PBEsol predicts that a neutral missing In atom (v$_{In}$) in ordered In$_{0.5}$Al$_{0.5}$N in Cm, No. 8 (under +1% of biaxial strain in the (10-10) plane (on the ordered crystal's own axes), 32-atom cell) has a mean radial shift ⟨Δr⟩ of the defect's first neighbours (negative if inward) of 0.064 Å and a largest atomic shift in the host crystal of 0.268 Å. PBEsol predicts that a neutral missing Al atom (v$_{Al}$) (site 1 of 3) in Al$_2$Ti in Cmmm, No. 65 (36-atom cell) has a mean radial shift ⟨Δr⟩ of the defect's first neighbours (negative if inward) of -0.020 Å and a largest atomic shift in the host crystal of 0.084 Å. rev-vdW-DF2 predicts that a neutral missing Bi atom (v$_{Bi}$) in GeBiSbSe$_4$ in R3m, No. 160 (28-atom cell) has a mean radial shift ⟨Δr⟩ of the defect's first neighbours (negative if inward) of -0.004 Å and a largest atomic shift in the host crystal of 0.176 Å. PBE gives neutral Zn on the Mg site (Zn$_{Mg}$) in ordered Mg$_{0.5}$Zn$_{0.5}$O in P3m1, No. 156 (36-atom cell) a mean radial shift ⟨Δr⟩ of the defect's first neighbours (negative if inward) of 0.015 Å and a largest atomic shift in the host crystal of 0.026 Å. PBE predicts that a neutral Ge-on-Mn antisite in MnFe2Ge in R-3m (32-atom cell) (remark: doubtful) has a mean radial shift ⟨Δr⟩ of the defect's first neighbours (negative if inward) of -0.033 Å and a largest atomic shift in the host crystal of 0.068 Å. PBEsol predicts that a neutral missing Si atom (v$_{Si}$) in CuNiSi in F$\bar{4}$3m, No. 216 (24-atom cell) has a mean radial shift ⟨Δr⟩ of the defect's first neighbours (negative if inward) of -0.025 Å and a largest atomic shift in the host crystal of 0.028 Å. r2SCAN predicts that a neutral Si vacancy (next to 2 Si, 4 Ti and 2 Zr) in ZrTi3Si8 in Amm2 (36-atom cell) has a mean radial shift ⟨Δr⟩ of the defect's first neighbours (negative if inward) of -0.062 Å and a largest atomic shift in the host crystal of 0.503 Å. PBEsol gives neutral Y on the Nb site (Y$_{Nb}$) in NbYB$_4$ in Pmmm, No. 47 (24-atom cell) a mean radial shift ⟨Δr⟩ of the defect's first neighbours (negative if inward) of 0.042 Å and a largest atomic shift in the host crystal of 0.048 Å. r2SCAN predicts that a neutral missing In atom (v$_{In}$) (next to 4 Sb) in ordered InP$_{0.25}$Sb$_{0.75}$ in Pmm2, No. 25 (32-atom cell) has a mean radial shift ⟨Δr⟩ of the defect's first neighbours (negative if inward) of -0.465 Å and a largest atomic shift in the host crystal of 0.467 Å. PBE gives a neutral C vacancy (next to 3 Nb and 3 W) in TaNb2WC2 in P3m1 (24-atom cell) a mean radial shift ⟨Δr⟩ of the defect's first neighbours (negative if inward) of 0.006 Å and a largest atomic shift in the host crystal of 0.041 Å. PBE gives a neutral missing Ti atom (v$_{Ti}$) in FeB-type titanium monosilicide (32-atom cell) a mean radial shift ⟨Δr⟩ of the defect's first neighbours (negative if inward) of -0.089 Å and a largest atomic shift in the host crystal of 0.127 Å. PBE gives a neutral missing Mo atom (v$_{Mo}$) in ordered W$_{0.5}$Mo$_{0.5}$Si$_2$ in Cmmm, No. 65 (36-atom cell) a mean radial shift ⟨Δr⟩ of the defect's first neighbours (negative if inward) of -0.042 Å and a largest atomic shift in the host crystal of 0.076 Å. PBEsol predicts that a neutral missing Si atom (v$_{Si}$) (next to 3 C) in CSi$_3$ in P3m1, No. 156 (36-atom cell) has a mean radial shift ⟨Δr⟩ of the defect's first neighbours (negative if inward) of -0.002 Å and a largest atomic shift in the host crystal of 2.084 Å. PBE gives a neutral missing O atom (v$_{O}$) (next to 2 Al) in AlLaCaO$_4$ in I4mm, No. 107 (35-atom cell) a mean radial shift ⟨Δr⟩ of the defect's first neighbours (negative if inward) of -0.038 Å and a largest atomic shift in the host crystal of 0.065 Å. PBEsol gives a neutral missing O atom (v$_{O}$) (next to 1 Ag and 3 Fe) in Fe$_4$InAgO$_8$ in I$\bar{4}$m2, No. 119 (28-atom cell) a mean radial shift ⟨Δr⟩ of the defect's first neighbours (negative if inward) of -0.212 Å and a largest atomic shift in the host crystal of 0.680 Å. PBEsol gives neutral Sn on the C site (Sn$_{C}$) (next to 3 Si and 1 Sn) in GeSi$_2$C$_2$Sn in P3m1, No. 156 (24-atom cell) a mean radial shift ⟨Δr⟩ of the defect's first neighbours (negative if inward) of 0.358 Å and a largest atomic shift in the host crystal of 0.380 Å. PBE gives neutral B on the As site (B$_{As}$) in zinc-blende boron arsenide (32-atom cell) a mean radial shift ⟨Δr⟩ of the defect's first neighbours (negative if inward) of -0.259 Å and a largest atomic shift in the host crystal of 0.259 Å. PBE predicts that neutral Si on the Ge site (Si$_{Ge}$) (site 1 of 5) in ordered Ge$_{0.625}$Si$_{0.375}$ in P3m1, No. 156 (32-atom cell) has a mean radial shift ⟨Δr⟩ of the defect's first neighbours (negative if inward) of -0.038 Å and a largest atomic shift in the host crystal of 0.047 Å. PBE gives neutral Hf on the Cu site (Hf$_{Cu}$) in Hf$_2$FeCuO$_6$ in R3, No. 146 (40-atom cell) a mean radial shift ⟨Δr⟩ of the defect's first neighbours (negative if inward) of -0.161 Å and a largest atomic shift in the host crystal of 0.265 Å. PBE predicts that a neutral missing Ca atom (v$_{Ca}$) in Cu$_5$Ca in P6/mmm, No. 191 (36-atom cell) has a mean radial shift ⟨Δr⟩ of the defect's first neighbours (negative if inward) of -0.046 Å and a largest atomic shift in the host crystal of 0.209 Å. PBE gives neutral As on the In site (As$_{In}$) (site 2 of 2) in ordered In$_{0.5}$Ga$_{0.5}$As in P3m1, No. 156 (32-atom cell) a mean radial shift ⟨Δr⟩ of the defect's first neighbours (negative if inward) of -0.013 Å and a largest atomic shift in the host crystal of 0.035 Å. PBE predicts that a neutral missing Co atom (v$_{Co}$) in CuNiCo in P3m1, No. 156 (27-atom cell) has a mean radial shift ⟨Δr⟩ of the defect's first neighbours (negative if inward) of -0.022 Å and a largest atomic shift in the host crystal of 0.054 Å. PBE gives neutral Al on the P site (Al$_{P}$) in ordered AlP$_{0.5}$Sb$_{0.5}$ in P$\bar{4}$m2, No. 115 (32-atom cell) a mean radial shift ⟨Δr⟩ of the defect's first neighbours (negative if inward) of 0.152 Å and a largest atomic shift in the host crystal of 0.263 Å. PBEsol gives a neutral missing O atom (v$_{O}$) (site 2 of 2) in SnMg$_2$GeO$_6$ in R3, No. 146 (40-atom cell) a mean radial shift ⟨Δr⟩ of the defect's first neighbours (negative if inward) of 0.024 Å and a largest atomic shift in the host crystal of 0.152 Å. PBE predicts that a neutral missing C atom (v$_{C}$) (next to 2 Hf, 1 Nb and 3 Ti) in Ti$_3$NbHf$_2$C$_6$ in C2/m, No. 12 (24-atom cell) has a mean radial shift ⟨Δr⟩ of the defect's first neighbours (negative if inward) of 0.072 Å and a largest atomic shift in the host crystal of 0.126 Å. PBEsol predicts that a neutral Ti vacancy (next to 3 C and 3 N) in Ti4CN3 in R-3m (32-atom cell) has a mean radial shift ⟨Δr⟩ of the defect's first neighbours (negative if inward) of 0.059 Å and a largest atomic shift in the host crystal of 0.086 Å. PBE gives a neutral missing Ta atom (v$_{Ta}$) (site 1 of 3) in ordered Ta$_{1.5}$Nb$_{0.5}$O$_5$ in Amm2, No. 38 (28-atom cell) a mean radial shift ⟨Δr⟩ of the defect's first neighbours (negative if inward) of -0.028 Å and a largest atomic shift in the host crystal of 0.226 Å. r2SCAN gives a neutral missing Rh atom (v$_{Rh}$) in B2 RhSc in Pm$\bar{3}$m, No. 221 (32-atom cell) a mean radial shift ⟨Δr⟩ of the defect's first neighbours (negative if inward) of -0.039 Å and a largest atomic shift in the host crystal of 0.039 Å. PBEsol predicts that a neutral missing Li atom (Va$_{Li}$) (site 1 of 2) in betaII-lithium orthovanadate (32-atom cell) has a mean radial shift ⟨Δr⟩ of the defect's first neighbours (negative if inward) of 0.159 Å and a largest atomic shift in the host crystal of 0.275 Å. r2SCAN gives a neutral missing O atom (v$_{O}$) (5-fold site) in MgTiO$_3$ (magnesium titanate) in C2/m, No. 12 (30-atom cell) a mean radial shift ⟨Δr⟩ of the defect's first neighbours (negative if inward) of 0.058 Å and a largest atomic shift in the host crystal of 0.073 Å. PBEsol gives a neutral lattice vacancy (v$_{Ru}$) in face-centered cubic ruthenium (27-atom cell) a mean radial shift ⟨Δr⟩ of the defect's first neighbours (negative if inward) of 0.027 Å and a largest atomic shift in the host crystal of 0.027 Å. r2SCAN predicts that a neutral missing Mo atom (v$_{Mo}$) in beta-molybdenum disilicide in P6$_2$22, No. 180 (27-atom cell) has a mean radial shift ⟨Δr⟩ of the defect's first neighbours (negative if inward) of -0.050 Å and a largest atomic shift in the host crystal of 0.112 Å.